Calculated properties

Task: estimate the DFT-r2SCAN result for In<sub>2</sub>CdBiO<sub>6</sub> in R3 (remark: the magnetic order is undecided).
Answer: total magnetic moment per atom 0.07 μB/atom

Q: What does anisotropic Eliashberg theory in r²SCAN give for Nb2Ge in Cmce?
A: The anisotropic Eliashberg T<sub>c</sub> (r2SCAN) is 6.9 K.
When Nb2Ge (phase not stated) is measured, the superconducting temperature is 1.9 K.

Q: What does r²SCANh give for CaBiGaTiO6 in Pc?
A: The calculated energy band gap is 3.55 eV.

Task: estimate the PBEsol+U result for U<sub>2</sub>PdS<sub>4</sub> in Fdd2.
Answer: static dielectric constant ε<sub>0</sub> 27.5

Task: estimate the DFT-r2SCAN result for orthorhombic calcium hafnium oxide in Pnma.
Answer: total magnetic moment per atom 0.00 μB/atom

Task: estimate the DFT-r2SCAN result for TcRbN<sub>2</sub> in Fd-3m.
Answer: total magnetic moment per atom 0.00 μB/atom

Task: estimate the DFT-r2SCAN result for TaNbC2 in P4/mmm.
Answer: bulk elastic modulus 326 GPa

Q: What does r²SCAN, for the best-conducting or the mean polarisation give for TaTi<sub>2</sub>MgN<sub>4</sub> in P4/mmm (remark: above a zero of ε1 at 2.38 eV that is too damped to count)?
A: The first plasmon energy E<sub>p</sub> (best-conducting or mean polarisation) is 13.28 eV.

Q: What does DFT-HSE06 give for hafnium germanate in I4<sub>1</sub>/a?
A: The calculated E<sub>g</sub> (direct) is 6.36 eV and the calculated band gap with SOC is 6.20 eV.

Task: estimate the linear response in r²SCAN result for Al<sub>6</sub>TiLi in Fm-3m (spin-orbit: if heavy).
Answer: electron-phonon coupling strength 0.29

Task: estimate the r²SCAN+rVV10 result for a (010)-oriented CdCuK<sub>2</sub>SiAs<sub>3</sub> surface in Pm (remark: may be polar).
Answer: γ<sub>surf</sub> 0.62 J m⁻²

Q: What does r²SCANh, of the electrons alone, at long wavelengths give for pyrite-type zinc dioxide?
A: The birefringence magnitude is 0.000 and the refractive index is 1.884.